Q: What does PBEsol give for the (11-20) surface of Mg4S3Te (space group P3m1) (4.2 Å film)?
A: The ionization energy is 5.8 eV.

Q: What does PBEsol give for the (112̄0) facet of GaAl₂As₃ (space group P3m1) (10.0 Å slab)?
A: The ionization energy is 5.2 eV.